Within r²SCAN, cubic Y12Ni6Ge (#204) (remark: metallic, and in good metals electrons carry most of the heat) is found to have a Pugh ratio (K/G) of 2.41, a longitudinal sound velocity of 4.13 km/s, a speed of sound (transverse waves) of 2.13 km/s, an average sound speed v_avg of 2.39 km/s, a Debye temperature of 247 K and a κ_min of 0.57 W/mK.
Within r²SCAN, orthorhombic HfZrIr2 (#63) is found to have a reflectivity at 450 nm of 46 %, a reflectivity at 550 nm of 50 %, a reflectivity at 633 nm of 52 % and a reflectivity at 650 nm of 53 %.
triclinic C5H7N3OS2 (#2) was studied in r²SCAN+rVV10, where its elastic stiffness C45 equals 3.0 GPa, its elastic stiffness C46 equals 3.5 GPa and its elastic stiffness C56 equals -1.2 GPa.
Within r²SCAN+rVV10, tetragonal Ru(CO)6(BF4)2 (#87) is found to have an electron density-of-states effective mass of 13 m_e, a conduction-band effective DOS at room temperature of 1.2e+21 cm^-3, a spacing of the two lowest CBs of 0.00 eV, a hole eff. mass of 13 m_e, a valence band DOS mass of 16 m_e and a NV (300 K) of 1.6e+21 cm^-3.
Within r²SCAN, monoclinic MgAu5 (#12) is found to have a reflectivity at 450 nm of 44 %, a reflectivity at 550 nm of 73 %, a reflectivity at 633 nm of 83 % and a reflectivity at 650 nm of 84 %.
Within r²SCAN+U, hexagonal Ag5Cu3F12 (#189) is found to have an average volume of silver atoms by Bader partitioning of 16.8 Å³, an average volume of copper atoms by Bader partitioning of 8.9 Å³ and an average volume of fluorine atoms by Bader partitioning of 12.2 Å³.
monoclinic Fe2Pd5Pt4 (#10) was studied in r²SCAN, where its Fermi-level density of states equals 0.88 per eV per atom.
orthorhombic NbFeCo (#74) was studied in r²SCAN, where its abs. cross section per particle volume (small sphere in water, 400–700 nm) equals 10 μm²/μm³ and its abs. cross section per particle volume (small sphere in water, 700–1350 nm) equals 3.9 μm²/μm³.
NbWO4 (Cmmm) was studied in HSE06, where its size of the largest magnetic moment inside any tungsten atomic sphere equals 1.30 μ_B.
Within r²SCAN+U, marinite Li2Mn(SO4)2 is found to have an effective mass of electrons along the crystallographic b axis of 1.1 m_e, a conduction-band effective mass along the bc-plane normal of 1.4 m_e and a me* along c of 1.4 m_e.
Within r²SCAN, hexagonal Hf5CuSb3 (#193) is found to have an elastic stiffness C11 of 241 GPa, an elastic stiffness C12 of 88.9 GPa, an elastic stiffness C13 of 65.4 GPa, an elastic stiffness C33 of 271 GPa and an elastic stiffness C44 of 59.3 GPa.
Within r²SCAN shifted to the HSE06 gap, monoclinic Ce2BeS4 (#11) is found to have a refractive index for 589 nm light polarised at an angle of 31° to the b-axis of 2.53, a refractive index for 589 nm light polarised at an angle of 29° to the a-axis of 2.58 and a principal refractive index at 589 nm (axis inclined 13° to c) of 2.77.
orthorhombic SrLaAgS3 (#63) was studied in r²SCAN+rVV10, where its electron density-of-states effective mass equals 1.1 m_e, its conduction-band effective DOS at room temperature equals 2.7e+19 cm^-3, its spacing of the two lowest CBs equals 0.19 eV, its hole eff. mass equals 1.5 m_e, its valence band DOS mass equals 1.9 m_e and its NV (300 K) equals 6.7e+19 cm^-3.
hexagonal MnPdP (#189) was studied in r²SCAN, where its resistivity–mean free path product along the worst axis equals 41.7 ×10⁻¹⁶ Ω m².
Within r²SCAN+rVV10, HgC10N2H8Br2 (Cmmm) is found to have a mh* (∥ c) of 0.45 m_e, a hole eff. mass (b direction) of 18 m_e and an effective mass of holes in the a direction of 29 m_e.
Within r²SCAN, NbFe5 (F-43m) is found to have an electric field gradient (EFG) Vzz at niobium nuclei of 0.00 ×10²¹ V/m².